Formula	Symmetry	Case	Functional	Result	experiment
tetragonal TiCoH5	#123	-	r²SCAN	total magnetic moment per atom 0.00 μ_B/atom	-
tetragonal Rb2SrOs2O7	#139	-	r²SCAN	enthalpy of formation -1.74 eV per atom	-
trigonal PtSe2	#164	-	r²SCAN	ρ 8.40 g/cm^3; energy above the convex hull of competing phases -114 meV per atom; cohesive energy E_c 4.04 eV per atom	density = 9.53 g/cm³
NaPb3	Pm-3m	-	r²SCAN	ρ 9.13 g/cm^3; energy above the convex hull of competing phases -20 meV per atom; cohesive energy E_c 2.54 eV per atom; density of states at the Fermi energy 0.63 per eV per atom	-
MnNbI6	P-31m	double counting: following, kelvin: 600	PBEsol+DMFT at 600 K	share of the density of states projected onto magnetic ions at the poorer edge of that gap 0.0 %	-
trigonal CuHf3Se6	#162	-	r²SCAN	V/N 22.6 Å³ per atom	-
NaYS4	P4/nbm	-	HSE06	calculated bandgap energy 1.93 eV	-
hexagonal NaPdAs	#194	-	the learned potential PET-MAD, at its own relaxed structure and not DFT's	volume after relaxation with a machine learning potential 22.56 Å³ per atom; MLFF-predicted E_form after MLFF relaxation -0.450 eV per atom; energy relative to competing phases from a machine-learning potential at its own optimized geometries 109 meV per atom	-
KNaBr2	R-3m	-	r²SCAN+rVV10	V/N 30.1 Å³ per atom	-
orthorhombic AgSc3Ru2Te3	#44	-	HSE06	calculated minimum direct band gap 0.27 eV	-
HfCoB4	Cmmm	-	r²SCAN	V/N 8.6 Å³ per atom	-
rhombohedral RaLaCoTiO6	#148	-	r²SCAN+U	total magnetic moment per atom 0.00 μ_B/atom	-